Computed values

* monoclinic Th2HfO3I6 in Cm, #8: HSE06+D3(BJ) computed E_gap 2.01 eV
* rhombohedral YScAl2O6 (yttrium scandium aluminum oxide) in R-3, #148: HSE06 computed E_gap 6.69 eV